First-principles data

Crystal, Space group, System, Functional, Remark, Result
HfRuGe (hafnium ruthenium germanide), Cc, "Sn replacing Ge (next to 3 Hf and 6 Ru), 1-in-12 replacement", r2SCAN+SOC, doubtful: it includes the strain energy of another functional's geometry, ΔE_sub 1.11 eV
intermetallic SrRh2Zn2, I4/mmm, -, PBEsol, -, lowest optical-branch frequency at the BZ center (negative for an imaginary mode) 59.18 cm^-1
Ni6Ge2Si, P-62m, "Pt substituting for Ni (13-fold site), 1 in 18", PBEsol, -, a 6.186 Å; length of lattice vector c 3.155 Å; mean dopant–neighbour distance over the 13 closest atoms 2.715 Å; atomic volume change ΔΩ/Ω_0 3.162 %
intermetallic Lu2HfIn5, Cmmm, -, r2SCAN+SOC, doubtful: it includes the strain energy of another functional's geometry, formation enthalpy -0.36 eV/atom
rhombohedral Al4C3, R-3m, "Cu substituting for Al (site 2 of 2), 1 in 16", r²SCAN, -, ΔE_sub 3.27 eV
Cd2HgS2Te6Zn5, Amm2, -, r²SCAN, doubtful, m_h* (harmonic average over directions) 0.234 m_0
AsCs2SbSr2, P4mm, "neutral Sr-on-Cs antisite defect (14-fold site), 24-atom simulation cell, with respect to the elemental phases", MACE-MPA-0 (machine-learned potential), -, ΔE_f 0.68 eV
intermetallic Mg4Rh3Cu, I4/mmm, "(100)-oriented surface, 6.6 Å thick layer", SevenNet-0 (machine-learned potential), -, surface energy γ 1.35 J/m^2